Calculated properties

| Formula | Space group | Method | Result |
|---|---|---|---|
| Cr8W | I4/mmm, No. 139 | DFT (r2SCAN) | minimum Cr–Cr interatomic distance 2.56 Å; NN W–Cr separation 2.59 Å |
| SnRh2Ba2 | C2/c, No. 15 | DFT (r2SCAN) | minimum Rh–Rh interatomic distance 2.71 Å; NN Rh–Sn separation 2.73 Å; NN Ba–Rh separation 3.27 Å |
| GaV3 | P4/mmm, No. 123 | DFT (r2SCAN) | NN V–Ga separation 2.62 Å; minimum V–V interatomic distance 2.62 Å |
| TaBa2O5 | Pnma, No. 62 | DFT (r2SCAN) | NN Ta–O separation 1.87 Å; NN Ba–O separation 2.63 Å |
| Sc12Ni6Al | Im-3 | DFT (r2SCAN) | minimum Ni–Ni interatomic distance 2.33 Å; NN Sc–Ni separation 2.45 Å; NN Sc–Al separation 3.16 Å |
| C13H8Br2INO | P-1 | r2SCAN+rVV10 | NN C–I separation 2.10 Å |
| GaCo5Y2B2 | P4/mbm, No. 127 | DFT (r2SCAN) | NN Co–B separation 2.10 Å; NN Y–B separation 2.60 Å; NN Co–Ga separation 2.62 Å |
| La6Co2Sb | Immm | DFT (r2SCAN) | NN La–Co separation 2.57 Å; NN La–Sb separation 3.21 Å |
| Al9Mn2Ba | P6/mmm, No. 191 | DFT (r2SCAN) | NN Mn–Al separation 2.34 Å; NN Ba–Al separation 3.62 Å |
| SnAl2Sc | I4/mmm, No. 139 | DFT (r2SCAN) | minimum Al–Al interatomic distance 2.87 Å; NN Sc–Sn separation 2.87 Å |
| AuCa2Ge | P4/mmm, No. 123 | DFT (r2SCAN) | NN Ca–Au separation 3.13 Å; NN Ca–Ge separation 3.13 Å |
| SnAuY | P63mc, No. 186 | DFT (r2SCAN) | NN Au–Sn separation 2.81 Å; NN Y–Au separation 2.98 Å |
| ScSrSb | P4/nmm, No. 129 | r2SCAN+rVV10 | NN Sc–Sb separation 3.07 Å; NN Sr–Sb separation 3.38 Å |
| Ir2Ni3La | Cmmm, No. 65 | DFT (r2SCAN) | minimum Ni–Ni interatomic distance 2.43 Å; NN Ni–Ir separation 2.53 Å; NN La–Ni separation 2.97 Å |
| K4Ce3HfS8 | R-3m | r2SCAN+rVV10 | NN Hf–S separation 2.62 Å; NN Ce–S separation 2.85 Å; NN K–S separation 3.12 Å |
| C9H8MnO6 | P21, No. 4 | r2SCAN+rVV10 | NN H–O separation 0.98 Å; NN H–C separation 1.08 Å; NN C–O separation 1.25 Å; minimum C–C interatomic distance 1.38 Å; NN Mn–O separation 2.05 Å |
| NH4K5Zn4Sn5S17 | I-4m2 | r2SCAN+rVV10 | NN N–H separation 1.03 Å; NN Zn–S separation 2.32 Å; NN Sn–S separation 2.38 Å; NN K–S separation 3.13 Å |
| Al3Pd2Sc2 | C2/m, No. 12 | DFT (r2SCAN) | NN Pd–Al separation 2.52 Å; NN Sc–Pd separation 2.75 Å |
| KSn2P3O12 | R-3c, No. 167 | DFT (r2SCAN) | NN P–O separation 1.53 Å; NN Sn–O separation 2.02 Å; NN K–O separation 2.77 Å |
| HfPt6In | P4/mmm | DFT (r2SCAN) | NN Hf–Pt separation 2.80 Å; minimum Pt–Pt interatomic distance 2.80 Å; NN Pt–In separation 2.84 Å |
| IrCo | P-6m2, No. 187 | DFT (r2SCAN) | NN Co–Ir separation 2.60 Å |
| CdCu2O3 | Pmmn, No. 59 | r2SCAN+U | NN Cu–O separation 1.92 Å; NN Cd–O separation 2.18 Å |
| Hg2PbCs3F9 | P-3m1, No. 164 | DFT (r2SCAN) | NN Hg–F separation 2.29 Å; NN Pb–F separation 2.40 Å; NN Cs–F separation 3.24 Å |
| MgPdTe | Pnma | DFT (r2SCAN) | NN Mg–Pd separation 2.67 Å; NN Pd–Te separation 2.78 Å |
| LaMn2Al9 | P6/mmm | DFT (r2SCAN) | NN Mn–Al separation 2.32 Å; NN La–Al separation 3.50 Å |
| La4CoCd | F-43m | DFT (r2SCAN) | NN La–Co separation 2.86 Å; minimum Cd–Cd interatomic distance 3.09 Å; NN La–Cd separation 3.44 Å |
| SnZn2Ag2 | P4/mbm, No. 127 | DFT (r2SCAN) | minimum Zn–Zn interatomic distance 2.67 Å; NN Ag–Zn separation 2.72 Å; minimum Sn–Sn interatomic distance 2.91 Å |
| CaNb2Ru3 | P4/mmm | DFT (r2SCAN) | NN Nb–Ru separation 2.62 Å; NN Ca–Ru separation 3.09 Å |
| TlS | R-3m, No. 166 | r2SCAN+rVV10 | NN Tl–S separation 2.74 Å |
| Ga5Mn2 | P4/mbm, No. 127 | DFT (r2SCAN) | NN Mn–Ga separation 2.60 Å |
| Cu2CaBa2Tl2O8 | I4/mmm, No. 139 | r2SCAN+U | NN Cu–O separation 1.93 Å; NN Tl–O separation 1.98 Å; NN Ca–O separation 2.48 Å; NN Ba–O separation 2.72 Å |
| PtPoBr2 | P21/m, No. 11 | r2SCAN+rVV10 | NN Pt–Br separation 2.60 Å; NN Pt–Po separation 2.67 Å; NN Po–Br separation 3.02 Å |